Simulation summary

Q: What does SG4 give for Ti5VC3N3 (space group No. 156)?
A: The E_f is -1.3 eV per atom.

Q: What does MACE-MPA-0 (machine-learned potential) give for the yttrium lutetium silver oxide YLuAgO2 (space group No. 107)?
A: The E_f is -2.5 eV per atom.

Q: What does hybrid DFT (HSE06) give for Li2CN2 (space group No. 166)?
A: The E_f is -0.7 eV per atom.

Task: estimate the RPA@r2SCAN result for the aluminum germanide Al2Ge (space group No. 194).
Answer: E_f 0.1 eV per atom

Task: estimate the r2SCAN+D3(BJ)-ATM result for In4O4I3Br (space group Cm).
Answer: E_f -1.4 eV per atom

Q: What does hybrid DFT (HSE06) give for intermetallic TiW2Sn (space group No. 40) (remark: doubtful: it includes the strain energy of another functional's geometry)?
A: The E_f is 0.0 eV per atom.

Task: estimate the r2SCAN+SOC result for CsKMg2SbAs (space group No. 44).
Answer: E_f -0.8 eV per atom

Task: estimate the hybrid DFT (HSE06) result for InAl5P4Sb2 (space group No. 156) (remark: doubtful: it includes the strain energy of another functional's geometry).
Answer: E_f -0.4 eV per atom

Task: estimate the WC result for In2Ga2BAs5 (space group No. 119).
Answer: E_f -0.1 eV per atom

Q: What does PET-OMAD-S (machine-learned potential) give for LaRhGa6 (space group P4/mmm)?
A: The E_f is -0.5 eV per atom.

Task: estimate the RPA@r2SCAN result for PtCu2Al (space group F-43m).
Answer: E_f -0.5 eV per atom

Task: estimate the DFT (r2SCAN) result for the ruthenium palladium nickel germanide RuPd2NiGe2 (space group No. 115).
Answer: E_f -0.3 eV per atom

Q: What does WC give for Mg4NbVAs6 (space group Cm) (remark: doubtful: it includes the strain energy of another functional's geometry)?
A: The E_f is -0.3 eV per atom.

Task: estimate the PBEsol+D3(BJ) result for the cesium potassium gold phosphide Cs3KAu2P2 (space group No. 6).
Answer: E_f -0.5 eV per atom

Task: estimate the DFT (r2SCAN) result for Cu2ZnAsS4 (space group I-42m).
Answer: E_f -0.4 eV per atom

Q: What does SCAN give for the sodium gallium iodide Na2GaI3 (space group No. 71)?
A: The E_f is -1.2 eV per atom.

Task: estimate the vdW-DF3-opt1 result for InGeAlTe3 (space group P3m1).
Answer: E_f -0.2 eV per atom

Task: estimate the DFT (LDA) result for Ag2PbSTe2 (space group No. 36).
Answer: E_f 0.0 eV per atom

Task: estimate the DFT-PBEsol result for TiPtGa (space group P63/mmc).
Answer: E_f -0.9 eV per atom

Q: What does PET-OMat-S (machine-learned potential) give for the scandium gallium silicide Sc2GaSi2 (space group No. 127)?
A: The E_f is -0.7 eV per atom.

Task: estimate the hybrid DFT (HSE06) result for intermetallic Au2InSn (space group No. 160).
Answer: E_f -0.1 eV per atom

Task: estimate the DFT (r2SCAN) result for intermetallic Au4Al (space group No. 65).
Answer: E_f -0.2 eV per atom

Task: estimate the DFT-PBEsol result for InGa3Sb2As2 (space group Amm2).
Answer: E_f -0.2 eV per atom

Q: What does DFT (LDA) give for Tl2ZnF4 (space group I4/mmm)?
A: The E_f is -2.1 eV per atom.